DFT results

Calculations on LiSc3Ru2 in P4/mmm with DFT (r2SCAN) yield a shortest Sc–Ru distance of 2.69 Å and a distance between nearest lithium atoms of 3.22 Å.